Relaxed structures from a DFT study of interstitial O at the perfect basal screw dislocation in AlN (P63mc)

They can include metastable forms and reference structures, such as a clean host or a free molecule. Learned potentials proposed many of the starting structures, and made any amorphous part.

The defect in the dipole's cell (Al288N288O), relaxed in r2SCAN:
577
Lattice="16.2484 -14.9327 1.5532 16.1962 14.9327 -1.5536 0 0 12.4276" pbc="T T T"
Al 20.942 7.741 -0.555
Al 10.13 7.757 -0.554
N 20.945 9.642 -0.507
N 20.978 4.653 -0.391
Al 11.943 5.281 -0.359
N 11.927 7.177 -0.413
N 17.322 7.174 -0.383
Al 15.53 7.764 -0.355
N 15.531 9.66 -0.36
Al 11.927 10.245 -0.424
Al 17.329 10.243 -0.375
N 15.532 4.689 -0.258
Al 17.324 5.279 -0.283
N 17.321 12.141 -0.311
Al 15.529 12.732 -0.277
N 11.924 2.193 -0.132
Al 15.51 2.791 -0.083
N 17.283 2.191 -0.036
Al 20.831 2.76 -0.031
N 25.483 2.199 0.076
Al 29.069 2.791 0.058
N 15.54 -0.299 0.173
Al 11.954 0.292 0.177
Al 17.324 0.296 0.194
N 3.775 2.193 0.173
Al 15.551 -2.194 0.307
N 10.193 -0.304 0.348
N 11.964 -2.786 0.354
N 17.343 -2.789 0.373
N 20.907 -0.349 0.387
Al 25.526 5.357 0.392
N 10.171 -5.25 0.546
N 20.967 -5.256 0.547
Al 10.174 -2.189 0.477
Al 20.926 -2.223 0.534
Al 7.444 2.789 0.531
Al 23.9 2.979 0.523
N 7.44 4.683 0.608
N 23.745 4.785 0.618
N 22.429 2.018 0.671
Al 23.652 7.752 0.716
Al 22.761 -4.668 0.758
N 22.746 -2.755 0.83
Al 22.685 0.17 0.814
Al 6.538 -4.683 0.852
N 6.523 -2.784 0.911
N 26.38 -5.277 0.992
Al 9.226 5.268 0.984
N 9.214 7.167 0.983
N 20.019 7.174 1.024
Al 4.732 -2.211 1.137
Al 26.377 -2.195 1.107
Al 12.834 7.765 1.146
N 12.833 9.661 1.133
Al 20.029 10.233 1.071
N 28.17 -2.789 1.211
N 26.377 -0.294 1.229
N 12.845 4.689 1.222
Al 20.009 5.287 1.157
N 14.628 7.179 1.203
Al 18.225 7.761 1.158
N 18.23 9.657 1.169
Al 14.63 10.247 1.195
Al 18.227 12.727 1.249
N 4.719 -0.313 1.348
Al 6.479 0.32 1.279
N 9.176 2.188 1.257
N 18.217 4.697 1.281
Al 14.637 5.282 1.281
N 14.625 12.144 1.264
N 31.775 -0.301 1.406
Al 1.12 0.293 1.434
Al 28.171 0.284 1.367
Al 12.832 2.794 1.41
N 14.614 2.199 1.492
N 19.888 2.196 1.55
Al 18.155 2.798 1.507
N 14.658 -12.742 1.607
N 28.187 2.188 1.6
Al 18.247 -12.139 1.673
N 12.864 -0.296 1.748
Al 14.642 0.299 1.705
Al 26.442 2.818 1.666
N 12.88 -10.244 1.801
N 18.262 -10.239 1.825
Al 14.672 -9.651 1.794
N 18.222 -0.304 1.789
Al 4.683 2.803 1.773
Al 20.051 -9.64 1.94
N 14.662 -7.756 1.889
Al 12.871 -7.155 1.921
Al 18.257 -7.16 1.949
Al 14.661 -4.677 1.919
N 14.655 -2.785 1.87
Al 12.864 -2.189 1.886
Al 18.242 -2.195 1.929
Al 9.22 0.273 1.896
Al 19.998 0.318 1.878
N 6.433 2.169 1.94
N 26.407 4.709 1.905
N 9.277 -7.705 2.044
N 12.867 -5.266 1.961
N 18.258 -5.266 1.966
N 20.051 -7.746 2.06
Al 9.252 -4.672 2.121
Al 20.052 -4.674 2.091
N 9.239 -2.772 2.068
N 20.036 -2.78 2.094
N 22.57 2.533 2.108
Al 6.506 5.269 2.153
Al 23.67 -7.17 2.302
N 23.674 -5.266 2.319
Al 22.715 5.252 2.263
N 22.731 7.168 2.28
N 7.461 -5.276 2.369
Al 23.671 -2.156 2.428
Al 25.467 -4.681 2.532
Al 7.453 -2.193 2.457
N 23.663 -0.235 2.46
N 25.458 -2.779 2.628
N 10.155 4.681 2.582
Al 20.936 7.743 2.564
Al 10.131 7.758 2.55
N 20.941 9.648 2.604
N 3.821 -2.8 2.689
N 7.499 -0.302 2.684
N 20.913 4.758 2.728
Al 11.942 5.281 2.749
N 11.928 7.178 2.694
N 17.324 7.182 2.73
N 15.53 9.662 2.747
Al 11.928 10.245 2.682
Al 17.327 10.246 2.734
Al 29.08 -2.201 2.785
Al 25.45 0.307 2.787
Al 10.15 2.794 2.802
Al 17.328 5.289 2.835
Al 15.53 7.766 2.754
N 17.321 12.143 2.797
Al 15.529 12.732 2.831
N 29.083 -0.302 2.907
N 15.534 4.693 2.853
N 2.025 -0.305 2.961
Al 3.807 0.302 2.952
Al 30.874 0.289 2.975
N 11.922 2.194 2.977
Al 15.51 2.795 3.035
Al 20.896 2.849 2.989
N 17.282 2.201 3.091
N 17.349 -12.741 3.197
Al 15.564 -12.145 3.181
N 25.474 2.219 3.159
Al 29.094 2.793 3.173
N 15.571 -10.246 3.334
N 15.541 -0.296 3.282
Al 11.953 0.293 3.285
Al 17.323 0.307 3.305
N 3.775 2.192 3.28
Al 11.999 -9.632 3.382
Al 17.361 -9.648 3.385
Al 15.563 -7.162 3.449
Al 15.552 -2.191 3.414
N 20.959 -10.231 3.492
N 17.356 -7.753 3.488
N 11.972 -7.739 3.477
N 15.56 -5.269 3.473
Al 11.969 -4.671 3.523
Al 17.353 -4.676 3.51
N 11.964 -2.783 3.461
N 17.342 -2.784 3.481
N 10.192 -0.304 3.455
N 20.986 -0.255 3.502
Al 23.743 2.904 3.463
Al 25.5 5.338 3.507
Al 20.963 -7.16 3.637
Al 10.183 -7.125 3.594
Al 10.173 -2.19 3.584
Al 20.965 -2.162 3.646
Al 7.443 2.788 3.638
N 20.971 -5.262 3.653
N 10.174 -5.241 3.658
N 7.44 4.682 3.715
N 22.753 -7.765 3.823
N 23.731 4.763 3.75
Al 23.656 7.767 3.818
Al 22.762 -4.666 3.86
N 22.753 -2.763 3.939
Al 6.536 -4.684 3.957
N 6.522 -2.783 4.018
N 26.381 -5.277 4.093
Al 22.74 0.372 4.066
Al 9.226 5.267 4.09
N 9.216 7.166 4.088
Al 4.732 -2.212 4.243
Al 26.382 -2.193 4.212
N 20.017 7.188 4.158
N 12.834 9.659 4.24
Al 20.027 10.237 4.18
N 28.174 -2.79 4.316
N 26.391 -0.294 4.327
N 12.846 4.689 4.329
Al 20.018 5.293 4.292
N 14.629 7.179 4.312
Al 12.834 7.764 4.253
Al 18.226 7.767 4.273
N 18.228 9.662 4.278
Al 14.63 10.247 4.304
Al 6.478 0.319 4.386
N 9.175 2.187 4.364
N 18.23 4.699 4.399
Al 14.638 5.283 4.391
N 14.627 12.144 4.372
Al 18.226 12.727 4.358
N 4.718 -0.313 4.455
N 31.775 -0.302 4.514
Al 1.121 0.292 4.541
Al 28.179 0.289 4.47
Al 12.832 2.794 4.519
N 14.612 2.198 4.602
N 19.984 2.209 4.621
Al 18.218 2.798 4.61
N 14.674 -12.743 4.715
N 28.19 2.191 4.696
Al 26.425 2.813 4.739
Al 18.246 -12.14 4.78
Al 14.641 0.299 4.812
N 22.733 2.227 4.844
N 12.892 -10.242 4.909
N 18.261 -10.24 4.932
Al 14.68 -9.649 4.902
N 12.863 -0.296 4.856
N 18.24 -0.298 4.887
Al 4.682 2.802 4.88
Al 20.051 -9.642 5.046
N 14.666 -7.754 4.996
Al 12.876 -7.153 5.031
Al 14.662 -4.676 5.025
N 14.655 -2.784 4.976
Al 12.864 -2.189 4.993
Al 18.251 -2.193 5.03
Al 9.219 0.272 5.003
Al 20.012 0.335 4.972
N 6.432 2.168 5.048
N 26.413 4.704 5.006
N 9.274 -7.711 5.149
Al 18.258 -7.159 5.055
N 12.869 -5.264 5.07
N 18.262 -5.264 5.07
N 20.05 -7.75 5.164
Al 9.253 -4.666 5.232
Al 20.056 -4.668 5.187
N 9.24 -2.768 5.176
N 20.047 -2.769 5.182
Al 6.505 5.267 5.26
Al 23.67 -7.173 5.406
N 23.677 -5.272 5.423
Al 22.751 5.307 5.355
N 22.736 7.196 5.391
N 7.463 -5.265 5.477
Al 23.684 -2.184 5.531
Al 25.473 -4.69 5.638
Al 7.453 -2.194 5.564
N 23.717 -0.301 5.603
N 25.474 -2.796 5.734
N 10.155 4.681 5.689
Al 10.132 7.753 5.658
Al 20.939 7.76 5.678
N 20.942 9.658 5.717
N 3.821 -2.797 5.797
N 7.498 -0.302 5.791
N 21 4.678 5.82
N 11.929 7.175 5.802
N 17.323 7.177 5.84
Al 11.93 10.24 5.789
Al 17.328 10.244 5.844
Al 29.081 -2.202 5.891
Al 25.482 0.286 5.897
Al 10.15 2.794 5.909
Al 11.943 5.28 5.856
Al 17.331 5.281 5.944
Al 15.531 7.765 5.863
N 15.53 9.661 5.856
N 17.321 12.142 5.907
Al 15.528 12.732 5.939
N 29.084 -0.303 6.014
N 15.538 4.689 5.961
N 2.024 -0.305 6.07
Al 3.806 0.301 6.06
Al 30.873 0.289 6.083
N 11.922 2.193 6.084
Al 21.089 2.736 6.091
Al 15.527 2.791 6.135
N 17.307 2.193 6.182
N 25.523 2.188 6.243
N 17.351 -12.742 6.306
Al 15.568 -12.146 6.292
Al 23.775 2.838 6.322
Al 29.082 2.789 6.279
N 15.573 -10.247 6.443
N 15.546 -0.298 6.384
Al 11.953 0.293 6.392
Al 17.331 0.3 6.404
N 3.775 2.192 6.388
Al 11.998 -9.636 6.487
Al 17.362 -9.648 6.492
Al 15.554 -2.193 6.518
N 20.959 -10.232 6.599
N 17.357 -7.754 6.593
N 11.973 -7.742 6.583
Al 15.564 -7.163 6.557
N 15.561 -5.27 6.58
Al 11.968 -4.674 6.631
Al 17.354 -4.68 6.613
N 11.964 -2.785 6.568
N 17.344 -2.788 6.578
N 10.193 -0.303 6.563
N 20.993 -0.277 6.592
Al 25.504 5.313 6.603
Al 20.961 -7.165 6.74
Al 10.181 -7.135 6.701
Al 10.174 -2.189 6.692
Al 20.967 -2.182 6.741
Al 7.443 2.788 6.745
N 20.968 -5.268 6.752
N 10.172 -5.247 6.768
N 7.44 4.682 6.823
N 23.743 4.702 6.805
N 22.753 -7.766 6.929
Al 23.663 7.767 6.93
Al 22.761 -4.683 6.963
N 22.751 -2.787 7.039
Al 6.539 -4.681 7.067
N 6.523 -2.782 7.127
Al 22.762 0.314 7.137
N 26.384 -5.283 7.202
Al 9.226 5.265 7.197
N 9.216 7.164 7.196
Al 26.387 -2.207 7.319
N 20.028 7.144 7.253
N 12.834 9.657 7.349
Al 20.028 10.24 7.289
N 28.179 -2.796 7.425
Al 4.732 -2.211 7.351
N 26.402 -0.312 7.445
N 12.847 4.687 7.436
Al 20.045 5.231 7.371
N 14.629 7.176 7.419
Al 18.236 7.749 7.378
Al 12.835 7.762 7.361
N 18.234 9.65 7.385
Al 14.63 10.246 7.411
Al 6.478 0.319 7.493
N 9.175 2.188 7.471
N 18.243 4.681 7.501
Al 14.639 5.279 7.497
N 14.626 12.143 7.48
Al 18.226 12.729 7.466
N 4.719 -0.313 7.563
N 31.773 -0.302 7.623
Al 1.119 0.292 7.649
Al 28.181 0.285 7.581
N 22.708 2.194 7.644
Al 12.837 2.792 7.623
N 14.62 2.195 7.702
N 19.982 2.159 7.729
Al 18.231 2.778 7.707
N 14.668 -12.743 7.823
N 28.182 2.186 7.808
Al 26.409 2.791 7.834
Al 18.246 -12.141 7.888
Al 14.645 0.297 7.916
N 12.887 -10.245 8.018
N 18.261 -10.241 8.04
Al 14.677 -9.652 8.01
N 12.865 -0.298 7.961
N 18.231 -0.317 7.988
Al 4.683 2.803 7.988
N 14.665 -7.757 8.103
Al 12.873 -7.158 8.139
Al 14.661 -4.679 8.132
N 14.656 -2.786 8.081
Al 12.865 -2.191 8.1
Al 18.244 -2.207 8.132
Al 9.219 0.273 8.111
Al 20.006 0.292 8.063
N 26.401 4.683 8.117
Al 20.05 -9.643 8.153
Al 18.256 -7.163 8.162
N 12.868 -5.268 8.178
N 18.257 -5.27 8.176
N 6.432 2.168 8.155
N 20.05 -7.75 8.271
N 9.272 -7.729 8.257
Al 9.255 -4.669 8.34
Al 20.052 -4.682 8.287
N 9.24 -2.771 8.284
N 20.039 -2.788 8.275
Al 6.506 5.268 8.368
Al 22.742 5.261 8.433
Al 23.671 -7.177 8.513
N 23.677 -5.276 8.531
N 22.741 7.157 8.492
N 7.465 -5.267 8.589
Al 23.681 -2.218 8.62
Al 25.475 -4.698 8.746
Al 7.454 -2.193 8.672
N 23.709 -0.333 8.679
N 25.473 -2.803 8.843
N 10.155 4.681 8.796
Al 20.942 7.739 8.773
Al 10.131 7.752 8.766
N 20.944 9.642 8.818
N 3.82 -2.796 8.907
N 7.499 -0.302 8.898
N 20.994 4.625 8.926
N 11.928 7.175 8.909
N 17.326 7.168 8.942
Al 11.929 10.241 8.897
Al 17.33 10.24 8.949
Al 29.08 -2.203 9.001
Al 25.474 0.26 9.001
Al 10.151 2.794 9.015
Al 11.943 5.279 8.962
Al 17.337 5.272 9.042
Al 15.533 7.761 8.968
N 15.532 9.658 8.963
N 17.322 12.139 9.012
Al 15.529 12.731 9.046
N 29.08 -0.303 9.128
N 15.541 4.686 9.065
N 2.024 -0.304 9.177
Al 3.806 0.302 9.167
Al 30.87 0.289 9.193
N 11.924 2.193 9.188
Al 20.994 2.681 9.229
Al 15.527 2.787 9.238
Al 23.719 2.777 9.228
N 17.305 2.185 9.283
N 25.467 2.162 9.339
N 17.347 -12.742 9.415
Al 15.562 -12.147 9.401
Al 29.069 2.787 9.388
N 15.544 -0.301 9.491
Al 11.954 0.292 9.498
Al 17.329 0.291 9.507
N 3.774 2.193 9.495
N 15.571 -10.248 9.551
Al 17.36 -9.65 9.6
Al 11.988 -9.646 9.595
Al 15.552 -2.196 9.625
N 20.959 -10.23 9.707
N 17.355 -7.756 9.701
N 11.968 -7.75 9.691
Al 15.562 -7.165 9.664
N 15.559 -5.273 9.687
Al 11.967 -4.678 9.738
Al 17.352 -4.684 9.721
N 11.963 -2.789 9.675
N 17.342 -2.793 9.686
N 10.194 -0.303 9.67
N 20.941 -0.33 9.699
Al 25.471 5.282 9.706
Al 10.174 -7.15 9.809
Al 20.96 -7.167 9.847
Al 10.175 -2.187 9.798
Al 20.939 -2.221 9.846
N 10.171 -5.258 9.876
N 20.964 -5.269 9.859
Al 7.444 2.789 9.852
N 23.705 4.597 9.897
N 7.44 4.683 9.93
N 22.753 -7.765 10.038
Al 23.656 7.763 10.033
Al 22.758 -4.689 10.07
N 22.741 -2.79 10.14
Al 6.537 -4.68 10.173
N 6.522 -2.783 10.234
Al 22.707 0.196 10.16
O 22.507 1.998 10.242
N 26.382 -5.283 10.312
Al 9.226 5.267 10.305
N 20.028 7.139 10.349
N 9.214 7.167 10.304
Al 26.383 -2.205 10.43
Al 20.03 10.236 10.392
N 28.174 -2.795 10.532
Al 4.732 -2.208 10.458
N 12.845 4.687 10.542
Al 20.039 5.233 10.468
N 14.628 7.176 10.523
Al 18.235 7.748 10.48
Al 12.834 7.763 10.467
N 18.236 9.648 10.49
N 12.833 9.659 10.456
Al 14.629 10.246 10.517
N 26.386 -0.304 10.561
Al 6.479 0.32 10.6
N 9.176 2.188 10.578
N 18.238 4.677 10.607
Al 14.637 5.279 10.599
N 14.624 12.144 10.586
Al 18.227 12.728 10.571
N 4.719 -0.312 10.67
N 31.774 -0.302 10.729
Al 28.169 0.29 10.69
Al 12.834 2.792 10.728
Al 1.119 0.293 10.756
N 14.615 2.194 10.805
Al 18.203 2.776 10.817
N 14.659 -12.744 10.933
N 19.96 2.159 10.862
N 28.145 2.194 10.915
Al 26.358 2.806 10.944
Al 18.245 -12.14 10.995
Al 14.644 0.295 11.023
N 12.883 -10.248 11.125
N 18.261 -10.239 11.147
Al 14.673 -9.653 11.117
N 12.864 -0.298 11.068
N 18.218 -0.317 11.1
Al 4.683 2.804 11.094
N 14.663 -7.758 11.211
Al 12.872 -7.16 11.244
Al 14.661 -4.68 11.239
N 14.656 -2.787 11.189
Al 12.865 -2.191 11.206
Al 18.237 -2.208 11.243
Al 9.22 0.273 11.217
Al 19.994 0.277 11.188
N 26.387 4.695 11.223
Al 20.051 -9.641 11.262
Al 18.254 -7.165 11.27
N 12.869 -5.269 11.284
N 18.253 -5.273 11.285
N 6.433 2.169 11.261
N 9.255 -7.752 11.364
N 20.05 -7.746 11.381
Al 9.253 -4.667 11.442
Al 20.047 -4.69 11.399
N 9.239 -2.77 11.389
N 20.028 -2.803 11.39
Al 22.744 5.245 11.537
Al 6.506 5.27 11.475
Al 23.669 -7.172 11.623
N 23.673 -5.268 11.642
N 22.74 7.149 11.588
N 7.463 -5.272 11.691
Al 23.675 -2.215 11.718
N 23.68 -0.316 11.734
Al 7.453 -2.192 11.779
Al 25.472 -4.694 11.854
N 25.465 -2.796 11.949
N 10.155 4.681 11.903
N 3.821 -2.799 12.011
N 7.499 -0.301 12.005
Al 29.078 -2.2 12.106
Al 25.443 0.283 12.109
Al 10.151 2.794 12.122
N 29.079 -0.3 12.231
N 2.025 -0.305 12.283
Al 3.807 0.303 12.273
Al 30.87 0.29 12.297
N 17.347 -12.741 12.521
Al 15.562 -12.146 12.505
N 15.57 -10.247 12.657
Al 11.983 -9.644 12.696
Al 17.36 -9.649 12.707
N 20.959 -10.23 12.814
N 17.354 -7.755 12.81
N 11.964 -7.748 12.796
Al 15.562 -7.164 12.771
N 15.559 -5.271 12.795
Al 11.967 -4.674 12.842
Al 17.353 -4.681 12.831
Al 10.175 -7.138 12.903
Al 20.962 -7.159 12.959
N 22.752 -7.763 13.145
